DFT results

When gaseous SeO3⁻ (doublet, anion of: selenium trioxide) is calculated with ωB97X-D3(BJ), the Se-O distance (center to ligand) is 1.641 Å and the O-Se-O angle is 113 degrees.
We ran ωB97X-D3(BJ) on gaseous SeO2Br2 (name: dibromodioxoselenium) and found that its Se-O distance (center to ligand) is 1.586 Å, its Se-Br distance (center to ligand) is 2.296 Å, its Br-Se-Br angle is 100 degrees, its Br-Se-O angle is 108 degrees and its O-Se-O angle is 122 degrees.